Calculated properties

When Zr replacing Ta (12-fold site) in tetragonal Ta3B2 (P4/mbm, no. 127) (substituted fraction x = 1/24) is calculated with PBEsol (remark: doubtful: the average over energy may be far from the value at the Fermi level itself, and can even change the other way), the N(E) within ~0.4 eV of E_F is 0.315 states/eV per atom.
When Sn replacing Sb in tetragonal BaLaSb (I4/mmm, no. 139) (substituted fraction x = 1/10) is calculated with HSE06, the N(E) within ~0.4 eV of E_F is 0.841 states/eV per atom.
We ran rev-vdW-DF2 on tetragonal Nb2RhCo2 (P4/mbm, no. 127) and found that its N(E) within ~0.4 eV of E_F is 0.884 states/eV per atom.
We ran HSE06 on a neutral Mn-on-Ir antisite defect in tetragonal MnIrPt2 (P4/mmm, no. 123) (supercell size: 32 atoms) and found that its N(E) within ~0.4 eV of E_F is 0.531 states/eV per atom, its degree of spin polarisation around E_F is 1.13 % and its maximum local spin moment is 4.358 Bohr magnetons.
When tetragonal BaAuZn2Ge (I4mm, no. 107) is calculated with r2SCAN, the N(E) within ~0.4 eV of E_F is 0.359 states/eV per atom.
When tetragonal La2Pt4ZnGa3 (P-4m2, no. 115) is calculated with HISS, the N(E) within ~0.4 eV of E_F is 0.528 states/eV per atom.
We ran rev-vdW-DF2 on Au replacing Zn in hexagonal Ca2Zn3Al (P6_3/mmc, no. 194) (substituted fraction x = 1/18) and found that its N(E) within ~0.4 eV of E_F is 0.415 states/eV per atom.
We ran HSE12s on the neutral B vacancy in tetragonal YFe2BSi (I4mm, no. 107) (supercell size: 25 atoms) and found that its N(E) within ~0.4 eV of E_F is 0.340 states/eV per atom, its degree of spin polarisation around E_F is -15.52 %, its total spin moment per cell is 30.41 Bohr magnetons and its maximum local spin moment is 3.414 Bohr magnetons.
We ran rVV10 on C11b Cr2Al and found that its N(E) within ~0.4 eV of E_F is 0.824 states/eV per atom.
We ran HSE06 on Ag replacing In in triclinic Ca8PtIn2 (P-1, no. 2) (substituted fraction x = 1/6) and found that its N(E) within ~0.4 eV of E_F is 0.596 states/eV per atom.
When the neutral Ir vacancy in tetragonal FeIrO4 (I4_1md, no. 109) (supercell size: 24 atoms) is calculated with r2SCAN, the N(E) within ~0.4 eV of E_F is 0.339 states/eV per atom, the degree of spin polarisation around E_F is 15.18 %, the total spin moment per cell is 0.980 Bohr magnetons and the maximum local spin moment is 2.198 Bohr magnetons.
When orthorhombic RuIrCo2Zn12 (Fmm2, no. 42) is calculated with vdW-DF-cx, the N(E) within ~0.4 eV of E_F is 0.439 states/eV per atom.
We ran r2SCAN on orthorhombic Ir3CoSi2 (Pmc2_1, no. 26) and found that its N(E) within ~0.4 eV of E_F is 0.507 states/eV per atom, its degree of spin polarisation around E_F is 0.75 % and its maximum local spin moment is 1.347 Bohr magnetons.
We ran PBEsol on Al replacing Ga (site 3 of 7) in orthorhombic Mg3Ga13 (Amm2, no. 38) (substituted fraction x = 1/26) and found that its N(E) within ~0.4 eV of E_F is 0.363 states/eV per atom.
We ran HSE12s on Hf replacing Zr in tetragonal ZrIrIn5 (P4/mmm, no. 123) (substituted fraction x = 1/4) and found that its N(E) within ~0.4 eV of E_F is 0.353 states/eV per atom.
We ran rev-vdW-DF2 on rhombohedral Pd9Te17N (R3m, no. 160) and found that its N(E) within ~0.4 eV of E_F is 0.505 states/eV per atom.
We ran TM on the neutral Nb vacancy in trigonal NbVP (P31m, no. 157) (supercell size: 27 atoms) and found that its N(E) within ~0.4 eV of E_F is 0.797 states/eV per atom.
We ran r2SCAN+SOC on hexagonal Cu5In (P-62m, no. 189) and found that its N(E) within ~0.4 eV of E_F is 0.271 states/eV per atom.
When the neutral Zr vacancy in rhombohedral Hf5ZrN6 (R32, no. 155) (supercell size: 48 atoms) is calculated with PBEsol, the N(E) within ~0.4 eV of E_F is 0.248 states/eV per atom.
We ran HSE06 on the neutral N vacancy (site 2 of 4) in monoclinic Hf4Zr3N7 (C2/m, no. 12) (supercell size: 42 atoms) and found that its N(E) within ~0.4 eV of E_F is 0.290 states/eV per atom.
We ran BEEF-vdW on a neutral In-on-Pd antisite defect (site 1 of 2) in monoclinic CaPd6In6 (C2/m, no. 12) (supercell size: 26 atoms) and found that its N(E) within ~0.4 eV of E_F is 0.442 states/eV per atom.
When Mg replacing Sn (next to 4 Au and 2 Sb) in tetragonal AuSn3Sb2 (I4/mmm, no. 139) (substituted fraction x = 1/15) is calculated with PBEsol, the N(E) within ~0.4 eV of E_F is 0.465 states/eV per atom.
We ran rev-vdW-DF2 on monoclinic Ta2WTe3S3 (Cm, no. 8) and found that its N(E) within ~0.4 eV of E_F is 0.316 states/eV per atom.
We ran HSEsol on hexagonal HfPtAl (P-62c, no. 190) and found that its N(E) within ~0.4 eV of E_F is 0.282 states/eV per atom.